{"compound": "bare hexagonal La2O3(0001)", "system": "reacted F2 (split into 2 × F (on La)), coverage 0.83 per nm²", "method": "r²SCAN on r²SCAN+rVV10 geometries", "remark": "other products may be lower", "shift of the vacuum level by the adsorbate (relative to the adsorbate-free surface) [eV]": 0.29}
{"compound": "gas-phase dissociation Zr(NMe2)2⁺ → Zr(NMe2) + NMe2⁺ (rearranged)", "method": "ωB97M-V//ωB97X-D3(BJ)", "remark": "not checked against measurements; a ground state's spin is unsure", "dissociation energy at 0 K [eV]": 4.02}
{"compound": "reaction HfCp2Cl2* + H* → HfCpCl2* + CpH* on Hf/N-terminated HfN(100)", "method": "optB88-vdW//rev-vdW-DF2", "remark": "the same calculation in rev-vdW-DF2 missed its lab check; a lower minimum lies just before the saddle; only an estimate, as no saddle converged", "activation barrier from the separately adsorbed reactants [eV]": 0.94}
{"compound": "3C-SiC", "space_group": "F-43m", "system": "N on C's site next to a vacancy of Si, 3C polytype, charge -1, spin 1, about C3v symmetry, nucleus: N with 3 Si at 1.77 Å, part of the defect, 3.43 Å from the atom with the most spin", "method": "DD-PBE0 on HSE06 geometries", "isotropic ¹⁴N hyperfine coupling a [MHz]": -1.37, "axial ¹⁴N hyperfine coupling b (A∥ = a + 2b) [MHz]": -0.02, "quadrupole coupling eQVzz/h of ¹⁴N [MHz]": -2.83, "net spin on the atom (in its Voronoi cell) [electrons]": 0.003}
{"compound": "α-quartz silicon dioxide", "space_group": "P3₂21", "system": "P_Si-Ga_Si complex, charge +1, spin 1/2, about C1 symmetry, nucleus: Si with 4 O at 1.59 to 1.69 Å, 1.69 Å from the atom with the most spin", "method": "r²SCAN on HSE06 geometries", "remark": "HSE06, which gave the structure, may spread the hole too far", "net spin on the atom (in its Voronoi cell) [electrons]": -0.015}
{"compound": "Cu(111) (clean surface)", "system": "adsorbed product of the step Ta(NMe2)5 → Ta(NMe2)4* + NMe2*, θ = 1.14 nm⁻²", "method": "r²SCAN on r²SCAN+rVV10 geometries", "remark": "the product may have lower forms", "work function with the adsorbate [eV]": 2.43}
{"compound": "amorphous In-Ga-Zn oxide (In:Ga:Zn = 1:1:2)", "system": "Ga atom (with a share of the trapped electrons; neighbours O at 1.84, 1.90 and 2.03 Å; nearest metal Zn at 2.56 Å; 1.59 Å from the defect) at an O vacancy (charge 0; the missing O was bonded to 2 In, 1 Ga and 1 Zn; nearest metals Ga at 1.6 Å, In at 1.9 Å, Zn at 2.3 Å, In at 2.7 Å and Ga at 3.0 Å)", "method": "HSE06 ΔSCF on r²SCAN geometries", "remark": "not checked against measurements; a learned potential made the glass; includes a lasting rearrangement of the glass", "core-level Ga 2p binding-energy shift (relative to its element's mean in the defect-free film) [eV]": -0.54}
{"compound": "an N vacancy with added 2 F near the interface of SiO2 on the polar faces of Al0.25Ga0.75N", "system": "1.3 Å into the Al0.25Ga0.75N from interface 1, the metal face, (0001), of Al0.25Ga0.75N against SiO2", "method": "HSE06 hybrid DFT", "remark": "one site in one model; its depth differs with its charge", "net spin moment (charge state -1) [μB]": 0.00}
{"compound": "In-Ga-Zn oxide (amorphous, 2:1:2 metal atomic ratio)", "system": "O atom (bonded to 2 In and 1 Ga; 3.66 Å from the defect) at an O vacancy holding two H (charge +2; as one H on metal and a hydroxyl; the missing O was bonded to 3 In and 1 Zn; nearest metals Zn at 1.9 Å, In at 2.1 Å, In at 2.2 Å, Ga at 3.7 Å and In at 3.8 Å)", "method": "r2SCAN meta-GGA", "remark": "not checked against measurements; a learned potential made the glass; without the cell's charged background, about 0.2 eV higher per unit of positive charge; with the core hole its sign may differ", "initial-state O 1s binding-energy shift (relative to its element's mean in the defect-free film) [eV]": -0.09, "initial-state O 1s binding-energy shift (relative to the same atom without the defect) [eV]": -0.16}
{"compound": "tetragonal PbTiO3", "space_group": "P4mm", "system": "Pd on Ti's site", "method": "HSE06 hybrid DFT", "remark": "this charge state isn't settled", "distance from the Pd atom to its nearest neighbour, O (charge +1) [Å]": 1.89, "displacement of the Pd atom from the lattice site (charge +1) [Å]": 0.43}
{"compound": "monoclinic BiSbTe₃", "space_group": "P2/m", "system": "Ca_Bi, atomically ordered alloy", "method": "r²SCAN+rVV10 with HSE06 band edges", "remark": "this method missed its lab check", "highest stable charge [e]": 0.00, "lowest stable charge [e]": -1}
{"compound": "interstitial molecular O₂ in amorphous gallium zinc oxide (Ga:Zn = 5:1)", "system": "mean of void-adjacent sites", "method": "HSE06 + transition-state theory with r²SCAN prefactors", "remark": "a learned potential made the glass; not checked against measurements; it may sooner change its charge at most sites; a lower hop is often missed; one hop doesn't show how mobile it is", "log10 of the lowest-barrier hop's rate per second (charge 0, O2 moves to another place, at 100 °C)": -12.4, "log10 of the lowest-barrier hop's rate per second (charge 0, O2 moves to another place, at 250 °C)": -5.3, "log10 of the lowest-barrier hop's rate per second (charge 0, O2 moves to another place, at 400 °C)": -1.4}
{"compound": "Zn2SnO4 (P4122) with In on 12.5% of the Zn sites (3.1×10²¹ cm⁻³)", "system": "periodic array of neutral dopants, site beside 4 O, at the undoped r2SCAN lattice, site symmetry 2, no spin-orbit coupling", "method": "r2SCAN meta-GGA", "remark": "the same calculation in HSE06 missed its lab check; another form is close in energy, and other methods may prefer it", "rise of the absorption edge (undoped host with as many electrons in rigid bands) [eV]": 1.912, "optical effective mass (undoped host with as many electrons in rigid bands) [m_e]": 0.591, "unscreened plasma energy (undoped host with as many electrons in rigid bands) [eV]": 2.68}
{"compound": "diamond(100)-(2×1), with one F on each dimer atom", "system": "etch step F(g) → F (on the site's own C), with the surface's C-C parted (the first reaction of F• near the C-C back bond of (*C)2(*CF)CF), 1.01 nm² cell", "method": "HSE06-D3(BJ)//r²SCAN+rVV10 with a CCSD(T) cluster correction", "remark": "this method missed its lab check on barriers; another bond may react more easily; semilocal DFT tends to lower or remove radicals' barriers", "activation barrier (from the adsorbed state) [eV]": 3.06, "transition-state energy (relative to the separated reactants) [eV]": 3.08, "reverse barrier [eV]": 1.45}
{"compound": "Cl-terminated Si(100)-(2×1) (one Cl per dimer atom)", "system": "one impact of a neutral 5 eV Cl atom, normal incidence, impact parameter 1.91 Å to Si (1.2 Å below the top) and 0.14 Å to another Si (2.5 Å below the top), slab at 0 K, depths below the host's highest atom, negative above it", "method": "r²SCAN molecular dynamics", "remark": "one trajectory, not a mean", "distance from the projectile to its nearest atom (at 75.3 fs) [Å]": 2.77, "distance from the projectile to its nearest atom (at 87.1 fs) [Å]": 2.33, "distance from the projectile to its nearest atom (at 101.7 fs) [Å]": 2.09, "distance from the projectile to its nearest atom (at 104.7 fs) [Å]": 2.09, "distance from the projectile to its nearest atom (at 182.7 fs) [Å]": 2.10, "distance from the projectile to its nearest atom (at 224.7 fs) [Å]": 1.96}
{"compound": "beta-gallium(III) oxide", "space_group": "C2/m", "system": "V_O-Ca_Ga complex, charge +2, spin 1/2, on the Ga site with 4 O at a mean 1.84 Å and the O site with 3 Ga at a mean 1.91 Å, about C1 symmetry, nucleus: Ga with 4 O at 1.83 to 1.86 Å, 3.36 Å from the atom with the most spin", "method": "PBEsol on HSE06 geometries", "remark": "the isotropic part lacks core polarization", "isotropic ⁶⁹Ga hyperfine coupling a [MHz]": -20.8, "axial ⁶⁹Ga hyperfine coupling b (A∥ = a + 2b) [MHz]": 0.73}